## CH3C* dissociation to CH2C* + H* at the (110) surface of tungsten
optB88-vdW//rev-vdW-DF2 results
remark: not checked against measurements
reaction energy (each species adsorbed separately): 0.02 eV

## cubic Y2O3 (Ia-3), Si on Y's site next to interstitial H, in its lowest form at each charge
hybrid DFT (HSE06) results
remark: its two charges lie on unlike sites or axes; not checked against measurements
transition level above the valence band top at a hydrostatic volume change of -1.5% (+2/0): 3.672 eV
transition level above the valence band top at a hydrostatic volume change of +1.5% (+2/0): 3.534 eV
transition level above the valence band top at -2% biaxial strain in the (001) plane in the most favourable orientation (+2/0): 3.700 eV
transition level above the valence band top at +2% biaxial strain in the (001) plane in the most favourable orientation (+2/0): 3.500 eV
transition level above the valence band top at -1% strain under uniaxial stress along [110] in the most favourable orientation (+2/0): 3.618 eV
transition level above the valence band top at +1% strain under uniaxial stress along [110] in the most favourable orientation (+2/0): 3.576 eV

## cubic strontium titanate (Pm-3m), C(O)
DFT (r2SCAN) results
distance from the C atom to its nearest neighbour, Ti (charge -2): 1.88 Å
displacement of the C atom from the lattice site (charge -2): 0.18 Å

## diamond (carbon), Cl(C), defects of charge +1 at 1×10²⁰ cm⁻³, 300 K, single-mode relaxation time approximation, no scattering by free electrons or holes
PBEsol (partly with r2SCAN force constants) + T-matrix and Boltzmann transport results
remark: the same calculation in r2SCAN missed its lab check on dopants that give free carriers; from a small supercell, whose images affect the defect strongly; the force constants are rough
phonon frequency (below which 50% of the heat is carried): 4.7 THz
phonon mean free path (below which 50% of the heat is carried): 1500 nm

## bare a-HfO2, top Hf atom (originally bonded to 5 O) carrying 2 Me2amd (the surface has 2 H on its O atoms; Me2amd = N,N'-dimethylacetamidinate), lateral cell area of 1.19 nm²
r2SCAN+rVV10 results
remark: a state may be metastable; one patch of a glass that a learned potential made
Bader charge of the Hf atom: 2.63 e
total Bader charge of the ligands: -1.31 e
outward displacement of the Hf atom: 0.30 Å
length of the Hf atom's shortest bond to the surface: 1.99 Å
number of the Hf atom's remaining bonds to the surface: 4

## hydroxylated hexagonal La2O3(0001) surface at a coverage of 10.0 OH nm⁻², surface O atom (bonded to H and 2 La, and to Hf of the adsorbate; level with the adsorbate-free surface's top heavy atom) beside the adsorbed product of the step O-H* + O-Hf(NEtMe)3* → (O)2Hf(NEtMe)2* + HNEtMe (earlier: Hf(NEtMe)4 binds at O-H and loses NEtMe as HNEtMe), adsorbed at an areal density of 0.83/nm²
r2SCAN ΔSCF on r2SCAN+rVV10 geometries results
remark: its lab check passed, but had no case like this; one of several forms of this termination; the surface is metastable, as it has a lower form; the substrate's O line converged slowly; the product may have lower forms
initial-state part of the O 1s shift (relative to the substrate's own line): 1.48 eV

## WF6 adsorbed on bare bixbyite In2O3(111), coverage 0.56 per nm², intact
rev-vdW-DF2//r2SCAN+rVV10 results
remark: not checked against measurements; at best metastable, as a reacted form is lower in r2SCAN+rVV10
adsorption energy (negative if bound): -1.34 eV

## one added water molecule (whole or as two hydroxyls) in amorphous In-Ga oxide (In:Ga = 1:1), at a site beside a void where it rests at charge 0 as two hydroxyls, with O bonded to In at 2.16 Å, In at 2.16 Å, Ga at 2.17 Å, and O bonded to Ga at 2.09 Å, In at 2.18 Å
DD-PBE0 results
remark: a learned potential made the glass; not checked against measurements, and a related check on crystals missed; one site in one model
energy as two hydroxyls less that as the whole molecule: -0.07 eV

## two-atom system of uncharged Tc and Ba in free space, collision: head-on, energy: CM frame, electronic state: lowest found
scalar-relativistic CCSD(T) results
remark: not checked against measurements; less sure, as one determinant describes the pair poorly
distance of closest approach (at 1 eV): 2.009 Å
distance of closest approach (at 3 eV): 1.886 Å
distance of closest approach (at 3000 eV): 0.517 Å

## two-atom system of uncharged Co and Tl in free space, sign convention: + for a positive Tl end, state: lowest found
scalar-relativistic r2SCAN results
dipole moment (0.8 Å apart): 0.71 D
dipole moment (0.9 Å apart): 1.70 D
dipole moment (1 Å apart): -1.55 D
dipole moment (1.1 Å apart): -1.48 D
dipole moment (1.2 Å apart): -0.27 D
dipole moment (1.3 Å apart): -0.29 D

## gaseous TiCp(NH2), name: amido(cyclopentadienyl)titanium
PBE0-D3(BJ)//ωB97X-D3(BJ) results
remark: not checked against measurements; a ground state's spin is unsure; more diffuse functions might bind the anion more; the ion is at best metastable
adiabatic electron affinity: 0.00 eV
anion vertical detachment energy: 0.10 eV

## reaction HCl* → Cl* + H* on Si-terminated tetragonal MoSi2(112) precovered with 3.2 Cl per nm², simulation cell of 1.24 nm² in the surface plane
harmonic transition-state theory on r2SCAN+rVV10//rev-vdW-DF2 results
remark: the same calculation in rev-vdW-DF2 missed its lab check on clean surfaces' barriers
log10 of the forward rate constant in s⁻¹ (200 °C): 9.7
log10 of the forward rate constant in s⁻¹ (300 °C): 10.2
log10 of the forward rate constant in s⁻¹ (400 °C): 10.6
log10 of the backward rate constant in s⁻¹ (300 °C, per site at unit coverages): 0.5

## reaction Ti(cyclo[CCHCHCHCHCH])* → Ti* + cyclo[CCHCHCHCHCH]* on Si-terminated TiSi(210) (axes b < c < a)
rev-vdW-DF2 results
Ti-C distance in the transition state (breaking bond): 3.07 Å
magnitude of the transition state's imaginary frequency (rigid slab): 56 cm-1
net Bader charge on the adsorbate in the transition state: -0.25 e
zero-point correction to the forward barrier: 0.01 eV

## step HCl(ad) + O(ad) → OH(ad) + Cl(ad) on the Si termination of PtSi(011) (axis convention b < a < c)
harmonic transition-state theory on optB88-vdW//rev-vdW-DF2 results
remark: the same calculation in rev-vdW-DF2 missed its lab check on barriers; no saddle, as the path falls straight to the products
log10 of the backward rate constant in s⁻¹ (300 °C, per site at unit coverages): -5.4

## conversion of the ring species cyclo[C(CH3)(NCH3)N(CH3)SiH]* to cyclo[C(CH3)(NCH3)N(CH3)Si]* with release of H* onto Ir(111)
rev-vdW-DF2 results
Si-H distance in the transition state (breaking bond): 1.57 Å
magnitude of the transition state's imaginary frequency (rigid slab): 510 cm-1
net Bader charge on the adsorbate in the transition state: 0.56 e
zero-point correction to the forward barrier: -0.07 eV

## one Al atom on free-standing graphene with a divacancy, where it lands, in a periodic sheet of 70 atoms
r2SCAN+rVV10 results
work function (on the atom's side): 4.52 eV

## third intermediate in the aqueous cleavage of the Si-O bond of Si(OSiH3)2(OH)-OSiH3 (a cluster model of SiO2) by water, 3 further explicit waters, in pure water, associative path; at this point: adduct
ωB97M-V/SMD//B3LYP-D4 results
Si-O Wiberg bond order (bond to the leaving group): 0.32
intrinsic atomic orbital charge on the central Si: 1.88 e
intrinsic atomic orbital charge on the leaving O: -0.85 e

## indium gallium zinc oxide (R3m), Co(Ga)
r2SCAN with HSE06 band edges results
remark: not converged with the cell's size; less sure for a partly filled d or f shell; the host's gap may be too narrow; this method missed its lab check
transition level above valence band (+2/+1): 0.45 eV
transition level below conduction band (+2/+1): 2.58 eV

## the gas-phase dissociative electron attachment e⁻ + SiEt2Cl2 → SiEt2Cl⁻ + Cl
B2GP-PLYP-D3(BJ)//ωB97X-D3(BJ) results
remark: not checked against measurements
thermochemical threshold energy at 0 K: 3.38 eV

## the reaction Rh(acac)3* + H* → Rh(acac)2* + Hacac* on Rh(111) precovered with 5.1 H per nm², 1.57 nm² cell, Hacac: acetylacetone (enol), acac: acetylacetonate
harmonic transition-state theory on RPBE//rev-vdW-DF2 results
remark: the barrier may be too low, as DFT didn't follow the whole path; DFT didn't follow the whole path; may be too fast, as any rise to the separated fragments isn't counted
log10 of the forward rate constant in s⁻¹ (200 °C, per site at unit coverages): -1.1
log10 of the forward rate constant in s⁻¹ (300 °C, per site at unit coverages): 1.5
log10 of the forward rate constant in s⁻¹ (400 °C, per site at unit coverages): 3.3

## polar orthorhombic (Pca21) Hf0.5Zr0.5O2 with Gd on 6.25% of the cation sites, Ti on 3.12% of the cation sites and compensating vacancies on 1.56% of the O sites, stress-free, one quasi-random Zr15Hf14Gd2TiO63 cell, uniform polarization reversal with the polar and spacer layers swapping roles
DFT (r2SCAN) results
remark: not checked against measurements
switching barrier: 32.8 meV per formula unit
energy of the reversed state relative to the start, with the dopants left in place: 7.7 meV per formula unit
spontaneous polarization (half the charge switched along c): 45.9 μC/cm²

## gas-phase reaction Ta2I10 → 2 TaI5
r2SCAN-D4//PBE0-D3(BJ) results
remark: not checked against measurements
dissociation enthalpy at 298 K: 40.0 kJ/mol

## Si(100)-(2×1), with one Cl on each dimer atom, surface Cl atom (bonded to Zr of the adsorbate; 0.2 Å above the adsorbate-free surface's top heavy atom) beside reacted Zr(NMe2)4 (split into C6H18ClN3Zr (with Cl from the slab, with no bond to the surface) and C2H6N (on Si)), coverage 0.85 per nm²
HSE06 ΔSCF on r2SCAN+rVV10 geometries results
remark: its lab check passed, but had no case like this; other products may be lower
core-level Cl 2p3/2 binding energy (from the vacuum level of the adsorbate-free surface, calibrated to one measured line): 203.35 eV

## amorphous InGaZnO_x (In/Ga/Zn molar ratio 1/1/2), O atom (neighbours Ga at 1.83 Å (which has 4 O), Zn at 1.89 Å (4 O), Zn at 1.95 Å (4 O)), pristine, quenched model 1, 1 eV broadening, energies calibrated against the measured ZnO peak
LAK with a full core hole on r2SCAN geometries results
remark: not checked against measurements; a learned potential made the glass
peak cross-section of the O K-edge absorption (1st of 3 peaks): 1.05 Mb
peak cross-section of the O K-edge absorption (2nd of 3 peaks): 0.46 Mb
peak cross-section of the O K-edge absorption (3rd of 3 peaks): 0.37 Mb

## amorphous In-Ga oxide (In:Ga = 2:1), O atom (bonded to 1 In and 2 Ga; 3.05 Å from the defect) at an O vacancy holding one H (charge -1; as H on metal; the missing O was bonded to 2 In and 1 Ga; nearest metals In at 1.8 Å, In at 2.2 Å, Ga at 2.9 Å, Ga at 3.2 Å and Ga at 3.2 Å)
DFT (r2SCAN) results
remark: such values missed their lab check; a learned potential made the glass; it may ionize in a larger cell; metals trap two of the electrons, and in HSE06 such forms are almost never as stable as charge +1
quadrupole coupling C_Q of ¹⁷O: 5.72 MHz
field-gradient asymmetry η: 0.64

## amorphous InGaZnO_x (In/Ga/Zn molar ratio 4/1/1), O atom (bonded to 3 In and 1 Zn at 2.11 to 2.19 Å), no defects, quench #1
r2SCAN with semicore states results
remark: such values missed their lab check; a learned potential made the glass; the sign means little, as η is near 1
quadrupole coupling C_Q of ¹⁷O: 1.82 MHz

## amorphous TiO2 with 4.1 OH per nm², reaction O-H* + HfCp2Me2 → O-Hf(C5H5)2Me* + CH4 (HfCp2Me2 = bis(cyclopentadienyl)dimethylhafnium), 1.46 nm² cell, gas at 10 Pa
transition-state theory on ωB97M-V//r2SCAN+rVV10 results
remark: not checked against measurements; one patch of a glass that a learned potential made
Arrhenius activation energy of desorption of the gaseous product (250 °C): 0.19 eV
log10 of the rate constant of desorption of the gaseous product in s⁻¹ (250 °C): 11.2

## CH3C(C)CHC(CH3)CHO_ads on ruthenium (0001)
rev-vdW-DF2 results
remark: this method missed its lab check
formation energy (against CH4(g), H2O(g) and H2(g)): 5.03 eV

## Ti(C5H5)2Cl2 in solid form, molecular solid, space group: P-1, formula units per primitive cell: 4, packing: hypothetical, from the Zr analog
rev-vdW-DF2 results
remark: this method missed its lab check on differences between like compounds; probably too high, as the crystal has no thermal expansion or disorder
sublimation entropy at 298 K and 1 bar: 201 J/(mol K)

## CH2NH2 adsorbed on Al-terminated Al3Ti(110)
rev-vdW-DF2 results
net Bader charge on the adsorbate: -0.80 e
work function change on adsorption (one adsorbate per 1.4 nm²): -0.48 eV
highest harmonic wavenumber of the adsorbate: 3363 cm-1

## Si adatom on the terminating Si layer of C49-structured ZrSi2(021), without surface reconstruction
RPBE results
remark: the same calculation in r2SCAN missed its lab check on pure metals' adatoms; a lower path may exist; another, rearranged cut of this plane is lower; this ideal face wouldn't be stable in equilibrium
migration barrier (across [100]): 1.30 eV

## C14 Laves phase KAg2, r2SCAN-optimized geometry
HSE06 + Boltzmann transport with a constant mean free path results
remark: not checked against measurements
transverse orbital magnetoresistance Δρ/ρ (averaged over three axes, with field times mean free path at 100 T nm): 1.1 %
transverse orbital magnetoresistance Δρ/ρ (averaged over three axes, with field times mean free path at 1000 T nm): 34 %
longitudinal orbital magnetoresistance Δρ/ρ (averaged over three axes, with field times mean free path at 100 T nm): 0.32 %
longitudinal orbital magnetoresistance Δρ/ρ (averaged over three axes, with field times mean free path at 1000 T nm): 8.6 %